DFT results

* F at the Σ3 symmetric tilt GB (coherent twin, plane (112), axis [1-10]) in bcc Mo, interstitially segregated, 2.74 solute atoms per square nanometre: r²SCAN shortest F-Mo distance 2.08 Å, Bader charge of the F solute -0.84 e, expansion normal to the boundary, relative to the clean one 0.18 Å